Formula	Case	Functional	Energy relative to the unstrained cell [meV/atom]	Uniaxial stress, positive in tension [GPa]
B-type scandium(III) oxide	+1.5% uniaxial strain parallel to [001]	rigid-ion Morse (force field)	2.592	4.807